{"compound": "Sr₃GaTi₂O₉", "space_group": "P3̄m1, #164", "method": "DFT-r2SCAN", "formation energy [eV atom⁻¹]": -3.04}
{"compound": "LiAg₃HfTe₄", "space_group": "P4̄3m, #215", "method": "r2SCAN+rVV10", "formation energy [eV atom⁻¹]": -0.53}